DFT results

r2SCAN run on interstitial C near SiO₂ on the (0001) and (000-1) faces of 4H-SiC, amorphous SiO₂ on 4H-SiC(000-1) (C face), interface no. 2, 2.2 Å from the interface into the SiO₂, coordinated by 2 O + 1 Si at q = +2 and by 1 O + 2 Si at q = -2 (remark: one site in one model; one charge is only metastable; the same calculation in HSE06 missed its lab check) finished: -1/-2 trap level above the valence band edge of 4H-SiC = 3.58 eV